{"formula": "tetragonal ErIO", "sg": "P4/nmm", "xc": "optB86b-vdW", "energy of formation [eV/atom]": -2.87}